Computed values

DFT (r2SCAN) run on HfNiPtZn in F-43m, neutral zinc on the platinum site (Zn_Pt), supercell of 32 atoms finished: density of states N(E) averaged over approximately EF ± 0.4 eV = 0.533 states/eV per atom
DFT (LDA) run on Al6AsSb5 in C2, P substituting for Sb (site 2 of 3), 1 in 20 finished: calculated max. energy gap near EF = 1.016 eV, calculated energy gap between occupied and unoccupied states = 1.016 eV
r²SCAN+SOC run on RhRu3(100) in Imm2, 6.7 Å thick (remark: doubtful: it includes the strain energy of another functional's geometry) finished: surface energy σ = 3.36 J/m2
hybrid DFT (HSE06) run on W5Mo7 in C2/m finished: density of states N(E) averaged over approximately EF ± 0.4 eV = 0.406 states/eV per atom
PET-OMat-S+D3(BJ) (machine-learned potential) run on CoCu4S7Sn2 in C2 (remark: not the ground state) finished: VRH shear modulus G = 25.58 GPa, aggregate Young's modulus Y (VRH) = 69.32 GPa, highest Γ-point phonon frequency of the simulation cell = 348.6 cm-1, VRH Poisson's ratio = 0.355, polycrystalline longitudinal sound velocity = 4.883 km s⁻¹, speed of sound (shear waves, polycrystal) = 2.315 km s⁻¹
DFT (LDA) run on Hf2SSe4Ta2Te3 in Cm (remark: doubtful: it includes the strain energy of another functional's geometry) finished: enthalpy of mixing ΔH_mix from the P2/m end members HfTaS2Se2 and HfTaTe2Se2 = 4.952 meV/atom
DFT (LDA) run on Mo2Te6W in P-6m2, neutral tellurium-site vacancy (V_Te) (site 1 of 3), supercell of 36 atoms finished: calculated energy gap between occupied and unoccupied states = 0.181 eV
LAK run on AsGaInP(100) in Pmm2, 10.1 Å thick finished: electron affinity χ = 3.95 eV
HISS run on SrBiSe2F in P4/nmm, sheet, 1 layer finished: calculated VBM–CBM gap = 1.20 eV
optPBE-vdW run on ScAgSe2 in P212121 finished: volume per atom = 22.9 Å^3/atom
MACE-MPA-0 (machine-learned potential) run on Ba3BiIn2Sb3 in Cm finished: K0 = 25 GPa
MVS run on CuK2NbS4 in Fddd, lead-on-copper substitution (Pb_Cu), sublattice concentration 1/4 finished: net spin magnetic moment per cell = 1.004 μB, maximum local spin moment = 0.269 μB
PET-MAD-S 1.6 (machine-learned potential) run on RbHgF2Br in P21/m finished: volume per atom = 25.6 Å^3/atom
hybrid DFT (HSE06) run on Pt2Te(10-11) in P63/mmc, 12.6 Å thick finished: density of states N(E) averaged over approximately EF ± 0.2 eV = 0.342 states/eV per atom
DFT (r2SCAN) run on AuGaTe3(010) in P-1, 12.8 Å thick finished: ionization energy = 4.70 eV
hybrid DFT (HSE06) run on As2Ga4NSb in Fmm2 finished: a-axis length = 7.815 angstrom, unit cell dimension b = 7.817 angstrom, c = 10.72 angstrom, density ρ = 5.726 g cm⁻³, average nearest-neighbour interatomic distance = 2.196 angstrom, As–neighbour distance averaged over the 4 closest atoms = 2.457 angstrom